First-principles data

crystal; case; theory; remark; result
hydroxylated α-cristobalite SiO2(101) (single silanols, 4.9 OH/nm²); "reaction O-WF5* + H2Se → O-WF4(SeH)* + HF (co-reactant's ligand exchange; following O-H* + WF6 → O-WF5* + HF; the grafted W is bonded to one O of the surface), 1.63 nm² cell"; r2SCAN+rVV10; -; "ε_HOMO of the starting slab relative to the vacuum level -8.51 eV; pre-reaction slab LUMO (vs. vacuum) -5.16 eV; μz(TS) − μz(initial surface) per cell with z pointing out of the surface -0.41 e Å"
Si3N4 (amorphous, surface NH2: 4.3 nm⁻², surface NH: 4.3 nm⁻²); "etch step (*N)2Si(OH)2 + H2O(g) → (*N)Si(OH)3 + *NH (H2O breaking the Si-N back bond, with a neighbouring group of the surface as the proton's relay; once the site has reacted with 1 H2O), at the Si that starts bonded to O at 1.65, O at 1.66, N at 1.74 and N at 1.74 Å, whose 1.74 Å bond breaks, 1.16 nm² cell"; r2SCAN+rVV10; "one patch of a glass that a learned potential made; one site of one small amorphous model; the surface is metastable, as it has a lower form"; "position of the slab's highest filled level prior to reaction, with the vacuum level set to zero -4.54 eV; E_LUMO (slab, before reaction, vs. vacuum) -0.81 eV"